Calculated properties

1. cubic cadmium sulfide in F-43m, temperature: 300, bands: hse06, carriers: holes, doping: 19: perturbation theory (r2SCAN) electronic permittivity, as AMSET was given it 5.5
2. Mg14CdZnO16 in P4/mmm: perturbation theory (r2SCAN) electronic permittivity, as AMSET was given it 3.2
3. As2Te2S in R-3m: perturbation theory (r2SCAN) electronic permittivity, as AMSET was given it 28.2
4. LaGaSe2 in Pm: perturbation theory (r2SCAN) electronic permittivity, as AMSET was given it 11.5
5. 2H-LiNbSe2: perturbation theory (r2SCAN) electronic permittivity, as AMSET was given it 12.7
6. Ba2Zn2Sb2O in P63/mmc: perturbation theory (r2SCAN) electronic permittivity, as AMSET was given it 10.6
7. HgBe2Te3 in Cc: perturbation theory (r2SCAN) electronic permittivity, as AMSET was given it 8.5
8. ordered AgGaSe0.5S1.5 in C2: perturbation theory (r2SCAN) electronic permittivity, as AMSET was given it 6.6
9. ordered PbTe0.5Se0.5 in R-3m: perturbation theory (r2SCAN) electronic permittivity, as AMSET was given it 20.3
10. MgZn2Te3 in Imm2: perturbation theory (r2SCAN) electronic permittivity, as AMSET was given it 6.7
11. ordered BeGe0.5Si0.5As2 in I-4: perturbation theory (r2SCAN) electronic permittivity, as AMSET was given it 10.4
12. ZnBeTe2 in P-4m2: perturbation theory (r2SCAN) electronic permittivity, as AMSET was given it 7.3
13. ordered Cd0.2Zn0.8Se0.8S0.2 in I-4, temperature: 600, bands: hse06, carriers: electrons, doping: 19: perturbation theory (r2SCAN) electronic permittivity, as AMSET was given it 6.3
14. Sb2TeS2 in R3m: perturbation theory (r2SCAN) electronic permittivity, as AMSET was given it 20.6
15. Y6WO12 in R-3: perturbation theory (r2SCAN) electronic permittivity, as AMSET was given it 4.2
16. TlBrF in Pm: perturbation theory (r2SCAN) electronic permittivity, as AMSET was given it 4.0
17. BeCdSi2As4 in I-4, temperature: 600, bands: hse06, carriers: holes, doping: 19: perturbation theory (r2SCAN) electronic permittivity, as AMSET was given it 10.7
18. CdBe2Se3 in Cmc21, temperature: 600, bands: hse06, carriers: holes, doping: 19: perturbation theory (r2SCAN) electronic permittivity, as AMSET was given it 6.0
19. 1T-germanium disulfide in P-3m1: perturbation theory (r2SCAN) electronic permittivity, as AMSET was given it 7.8
20. ordered Mg0.8Cd0.2Se in P3m1: perturbation theory (r2SCAN) electronic permittivity, as AMSET was given it 4.6
21. ordered AgIn0.5Ga0.5O2 in P-3m1: perturbation theory (r2SCAN) electronic permittivity, as AMSET was given it 5.3
22. CdZn3Se4 in Pmn21: perturbation theory (r2SCAN) electronic permittivity, as AMSET was given it 6.3
23. AgZnGaSe3 in C2221, temperature: 600, bands: hse06, carriers: electrons, doping: 19: perturbation theory (r2SCAN) electronic permittivity, as AMSET was given it 7.4
24. Zn2InGaO5 in P63/mmc: perturbation theory (r2SCAN) electronic permittivity, as AMSET was given it 4.1